harmonic transition-state theory on rev-vdW-DF2 predicts that CH₃OH* → CH₂OH* + H* on Ru(101̄5) with 2.2 trimethylenemethane units per nm² preadsorbed (1.35 nm² cell, tmm: trimethylenemethane) (remark: this method missed its lab check on clean surfaces' barriers; the layer rearranges into a lower form than its reference; the layer has a lower arrangement that the search missed; the barrier may be far too high, as the path may not begin at the reactant's lowest pose; counts from the reactant's rearranged layer; the top may be too high, as its layer is in a higher form than the reactant's; the search may have missed a lower arrangement of the layer) has a lg(k_fwd/s⁻¹) at 200 °C of 6.4, a lg(k_fwd/s⁻¹) at 300 °C of 7.3, a lg(k_fwd/s⁻¹) at 400 °C of 8.0 and a log₁₀(k_−1/s⁻¹), reverse step, per site with θ = 1 for each reacting adsorbate, T = 300 °C of 3.9.
harmonic transition-state theory on RPBE//rev-vdW-DF2 gives the reaction chd* → cyclo[CH2CHCHCHCHCH]* + H* on Ir(111) precovered with 6.8 Cl per nm² (1.03 nm² cell, chd: 1,3-cyclohexadiene) (remark: the barrier may be too high, as the path starts above the reactants' lowest state; the layer rearranges into a higher form than its reference, and a lower one may exist; may be too fast, as any rise to the separated fragments isn't counted; the reactant is unbound in this method, so this means little) a lg(k_fwd/s⁻¹) at 200 °C of 6.4, a lg(k_fwd/s⁻¹) at 300 °C of 7.6 and a lg(k_fwd/s⁻¹) at 400 °C of 8.4.
harmonic transition-state theory on r2SCAN+rVV10//rev-vdW-DF2 gives COOH(a) → COH(a) + O(a) on the Rh(100) facet (remark: the same calculation in rev-vdW-DF2 missed its lab check on barriers) a lg(k_fwd/s⁻¹) at 200 °C of 1.8, a lg(k_fwd/s⁻¹) at 300 °C of 3.8, a lg(k_fwd/s⁻¹) at 400 °C of 5.3 and a log₁₀(k_−1/s⁻¹), reverse step, per site with θ = 1 for each reacting adsorbate, T = 300 °C of 2.0.
harmonic transition-state theory on r2SCAN+rVV10//rev-vdW-DF2 predicts that the reaction Mo(PhEt)2* → Mo(PhEt)* + PhEt* on Mo(321) precovered with 9.0 NH per nm² (1.67 nm² cell, PhEt: ethylbenzene) (remark: the same calculation in rev-vdW-DF2 missed its lab check on clean surfaces' barriers; the saddle has no imaginary mode on a rigid slab; the layer rearranges into a higher form than its reference, and a lower one may exist; the search may have missed a lower arrangement of the layer; getting through the layer probably has a higher barrier; may be too fast, as any rise to the separated fragments isn't counted) has a lg(k_fwd/s⁻¹) at 200 °C of 13.0, a lg(k_fwd/s⁻¹) at 300 °C of 13.1, a lg(k_fwd/s⁻¹) at 400 °C of 13.1 and a log10(s_r) at 300 °C, with s_r the reactive sticking coefficient without blocking by the layer of 0.0.